DFT results

Q: What does PBEsol ΔSCF on r2SCAN+rVV10 geometries give for a C atom (in C3H9Si; bonded to 3 H and Si; C-Si 1.87 Å) of the adsorbed product of the step SiMe3(NMe2) → SiMe3* + NMe2* on β-Si3N4 (0001) surface without adsorbates (θ = 0.67 nm⁻²) (remark: not checked against measurements; the surface is metastable, as it has a lower form; the product may have lower forms)?
A: The C 1s core-electron binding energy (CEBE) relative to that of C with 3 H and one Si as bonded neighbours in the free Me3SiNMe2 molecule is 0.08 eV.